Calculated properties

formula; symmetry; system; theory; remark; result
orthorhombic YNiC2; Amm2, orthorhombic; -; r2SCAN; -; "electrical resistivity along the a axis at room temperature 34 μΩ-cm; ρ (I ∥ b) at room temperature 86 μΩ-cm; ρ (I ∥ c) at room temperature 140 μΩ-cm"
trigonal RhSeF; P3m1, trigonal; -; r2SCAN and r2SCAN+rVV10; -; static relative permittivity 15.4
monoclinic MnAsS4; C2/m, monoclinic; evaluated at temperature T = 600 K; r2SCAN+rVV10; -; "v_median of heat carriers along the axis of largest κ 3.1 km/s; median τph (heat carriers, highest-κ direction) 5.9 ps"
monoclinic YS2; C2/m, monoclinic; -; r2SCAN; -; "average on-site force constant of Y 137 N/m; average on-site force constant of S 130 N/m"
rhombohedral CdCN2; R-3m, rhombohedral; evaluated at temperature T = 300 K; r2SCAN; -; "κL 6.9 W m⁻¹ K⁻¹; kL (no isotope scattering) 7.0 W m⁻¹ K⁻¹; lattice thermal conductivity including grain-boundary scattering (100 nm grains) 4.7 W m⁻¹ K⁻¹; lattice thermal diffusivity 3.2 mm²/s; constant-volume volumetric heat capacity ρc_v 2.18 MJ/(m³ K); anharmonic linewidth/frequency (heat-capacity-weighted, %) 4.6"
monoclinic Sr8PtSi2O14; C2, monoclinic; holes in the valence band; r2SCAN+SOC; The holes are so heavy that they may hop rather than move in bands, which the calculation assumes; "thermopower S with 1e+18 carriers/cm³ at room temperature 728 μV K⁻¹; thermopower S with 1e+19 carriers/cm³ at room temperature 529 μV K⁻¹; thermopower S with 1e+20 carriers/cm³ at room temperature 330 μV K⁻¹; thermopower S with 1e+21 carriers/cm³ at room temperature 117 μV K⁻¹"
monoclinic SrMn3(P2O7)2; P2_1/c, monoclinic; evaluated at temperature T = 600 K; r2SCAN+U; -; "intragrain lattice thermal conductivity along a for a grain size of 100 nm 1.5 W m⁻¹ K⁻¹; phonon thermal conductivity in the b direction inside one 100 nm grain 1.3 W m⁻¹ K⁻¹; c-axis lattice thermal conductivity of a single 100 nm grain 1.5 W m⁻¹ K⁻¹"
Mg2CdSeS2; Cmc21; -; r2SCAN+rVV10; -; "√⟨u²⟩ per Cartesian component for Mg at 298 K 0.120 Å; √⟨u²⟩ per Cartesian component for Cd at 298 K 0.133 Å; √⟨u²⟩ per Cartesian component for Se at 298 K 0.117 Å; √⟨u²⟩ per Cartesian component for S at 298 K 0.113 Å"